DFT results

formula	case	functional	remark	optical effective mass m*_opt (undoped host, rigid bands, same hole concentration) [mₑ]	unscreened plasmon energy of the undoped host at matched hole density in the rigid-band approximation (RBA) [eV]
SiGe:Zn (F-43m, N_Zn = 3.7×10²⁰ cm⁻³, 1.56% of Si sites)	atomically ordered alloy, neutral dopants on a regular lattice, r2SCAN cell of the dopant-free crystal, SOC off	TASK on r2SCAN geometries	the same calculation in HSE06 missed its lab check	0.293	1.86
BN in the cubic F-43m structure with 3.12% of the N atoms replaced by C (2.7×10²¹ cm⁻³)	without spin-orbit coupling, r2SCAN cell size and shape kept as before doping, periodically spaced neutral dopants, local point group -43m	LAK on r2SCAN geometries	the same calculation in HSE06 missed its lab check; another form is close in energy, and other methods may prefer it	0.718	2.26
Be-doped Si3Ge (P-4m2, 6.25% of Ge sites substituted, 7.5×10²⁰ cm⁻³)	atomically ordered alloy, neutral dopants on a regular lattice, r2SCAN cell of the dopant-free crystal, SOC off	LAK on r2SCAN geometries	the same calculation in HSE06 missed its lab check	0.389	2.31
AlP:Be (F-43m, N_Be = 3.8×10²⁰ cm⁻³, 1.56% of Al sites)	periodic dopants in charge state q = 0, undoped lattice parameters from r2SCAN, w/o SOC	r2SCAN	the same calculation in HSE06 missed its lab check	0.627	0.914